Mg8S7Se (#156) | GGA-PBE | CBM effective mass 0.26 m_0
ZnSn3O4 (I4mm), -2% uniaxial strain along [001] | PBE+D3(BJ) | CBM effective mass 0.32 m_0
In3Ga5N8 (#6) | LDA | CBM effective mass 0.11 m_0
MoSeTe (#186) | rev-vdW-DF2 | CBM effective mass 0.53 m_0
KPbCO3F (#187) | GLLB-SC | CBM effective mass 0.77 m_0
SbNbO4 (#65) | GGA-PBEsol | CBM effective mass 0.23 m_0
scheelite-type sodium perrhenate, +1.2% biaxial strain in the (001) plane | WC | CBM effective mass 3.19 m_0
Ba3ZrTi2O9 (#25), at 3 GPa | GGA-PBEsol | CBM effective mass 0.70 m_0
ScInGa2O6 (#146) | PW91 | CBM effective mass 0.30 m_0
Hf3TiO8 (#115), on the lattice of Hf3ZrO8 | r2SCAN+rVV10 | CBM effective mass 1.40 m_0
Hf8O13 (#148) | GGA-PBEsol (remark: doubtful) | CBM effective mass 0.69 m_0
TiSiC2 (P63mc) | GGA-PBE | CBM effective mass 0.39 m_0
SbNb2VO10 (#6) | r²SCAN | CBM effective mass 1.27 m_0
Sc3AlN4 (#215), -1.5% uniaxial strain along [110] | r²SCAN | CBM effective mass 0.49 m_0
cubic BaSnO3 (Pm-3m) | GLLB-SC | CBM effective mass 0.21 m_0 [observed: BaSnO3 (cubic perovskite, Pm-3m): electron mass = 0.19 m_e (film, 1.6e+19 carriers per cm³, n-type doped)]
Li2TaNbO6 (#5) | GGA-PBEsol (remark: doubtful) | CBM effective mass 4.00 m_0
moschelite (mercurous iodide) | GLLB-SC | CBM effective mass 0.20 m_0
rock-salt cesium fluoride (#225) | r2SCAN+rVV10 | CBM effective mass 0.59 m_0
HgZnS2 (#186) | PBE+D3(BJ) | CBM effective mass 0.07 m_0
YGaScN3 (#8) | GGA-PBEsol | CBM effective mass 0.46 m_0
ScGa3O6 (Cm) | r²SCAN | CBM effective mass 0.31 m_0
H4MgO2BrCl (#8) | MS2 | CBM effective mass 0.41 m_0
TiGeSi2N4O2 (P1), +2% uniaxial strain along [010], other dimensions held | GGA-PBE (remark: doubtful) | CBM effective mass 1.52 m_0
BP (P-6m2), -1% biaxial strain in the (0001) plane | LDA | CBM effective mass 0.29 m_0 [observed: unstrained BP (zincblende, F-43m): electron mass = 0.67 m_e (300 K)]
BST50 (BaSrTi2O6) (#225), +2.4% biaxial strain in the (001) plane, other dimensions held | GGA-PBEsol | CBM effective mass 0.59 m_0
InGa2AlO6 (#146) | SCAN | CBM effective mass 0.26 m_0
ZrTi3O8 (#10) | vdW-DF-cx (remark: doubtful) | CBM effective mass 0.86 m_0
ScGaN2 (#115), +1.5% uniaxial strain along [100] | GGA-PBEsol | CBM effective mass 0.30 m_0
ZrSn3S8 (#164) | r2SCAN+rVV10 | CBM effective mass 0.56 m_0
CaPbHf2O6 (P4/mmm), on the lattice of CaPbTi2O6 | r²SCAN | CBM effective mass 0.66 m_0
Ga3AlN4 (#156) | GGA-PBEsol | CBM effective mass 0.20 m_0
Be3ZnS3Se (#160) | r²SCAN | CBM effective mass 0.39 m_0